{"formula": "Ba2SrZr2SnO9", "sg": "P3m1", "case": "at 4 GPa", "xc": "PET-OMat-S+D3(BJ) (machine-learned potential)", "volume per atom [Å³ per atom]": 14.2}